DFT (PBEsol) gives the [1-11] step on the (110) surface of WSi2 (C11b structure, unreconstructed, one layer high, from the vicinal (3 2 -1) surface with terraces 9.8 Å wide, third lowest-energy edge termination in PBEsol at midway chemical potentials, whose least coordinated atom is W with 5 neighbours, with 1 fewer Si atom per period than the crystal and its terraces would have, for the Si atom with 9 neighbours within 3.13 Å) a displacement Δz from the ideal bulk site along the outward normal of the vicinal surface of 0.05 Å and an average bond length change relative to bulk of -0.2 %. DFT (PBEsol) gives a surface step running in the [011] direction on the (100) facet with aluminum termination of NiAl (Pm-3m, cubic) (unreconstructed, one layer high, from the vicinal (3 -1 1) surface with terraces 6.1 Å wide, third lowest-energy edge termination in PBEsol at midway chemical potentials, whose least coordinated atom is Al with 4 neighbours, with 1 more Al atom per period than the crystal and its terraces would have, for the Al atom with 8 neighbours within 2.98 Å) a displacement Δz from the ideal bulk site along the outward normal of the vicinal surface of -0.02 Å and an average bond length change relative to bulk of -0.5 %. DFT (PBEsol) predicts that a surface step running in the [011] direction on the (100) facet with aluminum termination of RuAl (Pm-3m, cubic) (unreconstructed, one layer high, from the vicinal (3 -1 1) surface with terraces 6.3 Å wide, second lowest-energy edge termination in PBEsol at midway chemical potentials, whose least coordinated atom is Al with 4 neighbours, with 1 more Al atom per period than the crystal and its terraces would have, for the Al atom with 8 neighbours within 3.09 Å) has a displacement Δz from the ideal bulk site along the outward normal of the vicinal surface of -0.18 Å and an average bond length change relative to bulk of -2.7 %. DFT (PBEsol) gives the [001] step on the (110) surface of MoSi2 (C11b structure, unreconstructed, one layer high, from the vicinal (320) surface with terraces 11.3 Å wide, mean over the Mo atoms with 8 neighbours within 3.13 Å) a displacement Δz from the ideal bulk site along the outward normal of the vicinal surface of -0.09 Å, an average bond length change relative to bulk of -1.0 % and a mean energy of the filled d states (EF set to zero) of -2.37 eV. DFT (PBEsol) predicts that the step along [1-10] on the (110) surface of Cu (Fm-3m) (unreconstructed, one layer high, from the vicinal (9 9 -1) surface with terraces 16.1 Å wide, mean over the Cu atoms with 7 neighbours within 3.03 Å) has a displacement Δz from the ideal bulk site along the outward normal of the vicinal surface of -0.10 Å, an average bond length change relative to bulk of -1.8 % and a mean energy of the filled d states (EF set to zero) of -2.39 eV. DFT (PBEsol) gives the step along [1-10] on the (110) surface of Mo (Im-3m) (unreconstructed, one layer high, from the vicinal (9 9 -2) surface with terraces 14.1 Å wide, for the Mo atom with 13 neighbours within 3.25 Å) a displacement Δz from the ideal bulk site along the outward normal of the vicinal surface of 0.06 Å, an average bond length change relative to bulk of -0.8 % and a mean energy of the filled d states (EF set to zero) of -2.69 eV. DFT (PBEsol) gives the A step (close-packed, with a square microfacet) on the (111) surface of NiSi2 (fluorite structure, unreconstructed, terrace ending in a whole Si-Ni-Si layer, one layer high, from the vicinal (223) surface with terraces 15.4 Å wide, second lowest-energy edge termination in PBEsol at midway chemical potentials, whose least coordinated atom is Si with 5 neighbours, with 1 more Si atom per period than the crystal and its terraces would have, mean over the Si atoms with 6 neighbours within 2.80 Å) a displacement Δz from the ideal bulk site along the outward normal of the vicinal surface of -0.10 Å and an average bond length change relative to bulk of -1.9 %. DFT (PBEsol) predicts that the {100}-microfaceted close-packed step (A step) on the (111) surface of CoSi2 (fluorite structure, unreconstructed, Si-Co-Si trilayer-terminated terraces, single-layer step, vicinal (223) surface, terrace width 15.2 Å, most stable edge termination in PBEsol at mid-range chemical potentials, lowest-coordinated atom 5-fold Si, 1 excess Si per period relative to bulk and terraces, for the 7-fold coordinated Si atom (cutoff 2.76 Å)) has a displacement Δz from the ideal bulk site along the outward normal of the vicinal surface of -0.09 Å and an average bond length change relative to bulk of -2.3 %.